DFT results

According to r²SCAN+D3(BJ)-ATM, a (11-20)-oriented ordered Ti2CS0.5Se0.5 surface (P-6m2, No. 187) (4.8 Å film) has a vacuum work function of 3.95 eV.